crystal	space group	system	functional	remark	result	experiment
ScAl$_{3}$N$_{4}$	Amm2	+1% (010) biaxial strain	HSE06	-	calculated VBM–CBM gap 4.1 eV	-
RuRh	Pmmn	-	HISS	-	calculated VBM–CBM gap 0.0 eV	-
InGa$_{3}$NAs$_{3}$	Pm	+3% equibiaxial strain in (010), other strain components zero	AM05	-	electronic DOS in a window of about ±0.2 eV centered on the Fermi energy 0.070 states/eV per atom	-
NbS$_{2}$F$_{2}$	P$\bar{1}$	under 1 GPa	r2SCAN+D3(BJ)	-	unit-cell parameter a 5.274 angstrom; b lattice parameter 5.832 angstrom; lattice parameter c 6.601 angstrom; theoretical density 4.024 g cm⁻³; average nearest-neighbour interatomic distance 2.073 angstrom; shortest bond length from Nb to its first coordination sphere 2.110 angstrom	-
HgAl$_{2}$Te$_{4}$	I$\bar{4}$	-	PBEsol	-	calculated VBM–CBM gap 1.1 eV	-
Ga2Al5P4Sb3	R3m	+4.5% biaxial strain in the (11-20) plane, other dimensions held	PBEsol	without LO-TO splitting	highest optical phonon frequency at Γ 396 cm-1	-
WRu$_{3}$Si$_{2}$	P4/mmm	-	HSEsol	-	electronic DOS in a window of about ±0.2 eV centered on the Fermi energy 0.251 states/eV per atom	-
TaNbW$_{6}$	P4/mmm	-	r2SCAN	-	phonon contribution to the basal-plane electrical resistivity at 300 K 5.144 uOhm cm; phonon-limited resistivity along the c axis at 300 K 4.988 uOhm cm; electron-phonon interaction constant lambda 0.206; electron mean free path at 300 K 20.90 nm	-
YCo	Cmcm	on the lattice of YGe	LDA	-	magnetic moment per atom 0.2 μ_B/atom	YCo (amorphous): saturation moment per atom 0.3 μB (film, 4.2 K)
Sr$_{4}$P$_{2}$ClBr	P2/m	-	PBEsol	doubtful	directional harmonic mean hole mass ⟨1/m$_{h}$*⟩⁻¹ 0.724 m_0	-
CdHg$_{4}$SeTe$_{4}$	R3m	-	PBEsol	-	incompressibility 43 GPa	-
ScNiCoIn	F$\bar{4}$3m	-	PET-OMat-S (machine-learned potential)	-	isotropic shear modulus μ (Hill approximation) 55.09 GPa; Young's modulus E in the Hill approximation 142.5 GPa; elastic stiffness constant C$_{11}$ 159.1 GPa; elastic stiffness constant C$_{12}$ 92.44 GPa; elastic stiffness constant C$_{44}$ 77.15 GPa; VRH Poisson's ratio 0.293	-
Ta5WCN5	P3m1	-	PBEsol	-	incompressibility 358 GPa	-
Bi2InTe4Cl	C2/m	-	HSE06	-	calculated VBM–CBM gap 1.1 eV	-
TaAu	Cmme	under 5 GPa	MACE-MPA-0 (machine-learned potential)	without LO-TO splitting	highest optical phonon frequency at Γ 144 cm-1	-
Li$_{3}$PSe$_{4}$	I$\bar{4}$2m	-	optPBE-vdW	-	incompressibility 28 GPa	-
Y$_{2}$InN	R$\bar{3}$m	-	HSE06	-	calculated VBM–CBM gap 0.0 eV	-
Au$_{2}$Cd$_{3}$	P$\bar{3}$m1	-	optB88-vdW	-	calculated VBM–CBM gap 0.0 eV	-
CsRb$_{2}$InBr$_{3}$Cl	Pm	-0.8% (001) biaxial strain	PBEsol	-	E$_{strain}$ 0.246 meV per atom; avg. in-plane stress (+ = tension) -0.126 GPa	-
Li3CeBi2	P-3m1, No. 164	under biaxial strain of +1.5% in the (10-10) plane, other dimensions fixed	HSE06	-	magnetic moment per atom 0.2 μ_B/atom	-
Ti$_{4}$NbMo$_{3}$C$_{4}$	R3m	-	PET-MAD-S 1.6 (machine-learned potential)	-	formation energy -0.6 eV per atom	-
Mo$_{2}$Sn$_{3}$Ge	Fmm2	same cell size and shape as Mo$_{2}$Sn$_{3}$Pb	r2SCAN	-	average nearest-neighbour interatomic distance 2.859 angstrom; average distance from the Ge site to its 15 nearest neighbors 3.313 angstrom	-
LiHfPtAl	F$\bar{4}$3m	-	r2SCAN+rVV10	-	electron band mass 1.66 m_0	-
Zr$_{3}$N$_{2}$	R$\bar{3}$m	-	HISS	-	electronic DOS in a window of about ±0.2 eV centered on the Fermi energy 0.241 states/eV per atom	-